At the r²SCAN level, CaLa2SnO6 (R-3) shows a density of 6.11 g/cm³, an energy above competing phases of 32 meV/atom and a cohesive energy of 6.11 eV/atom.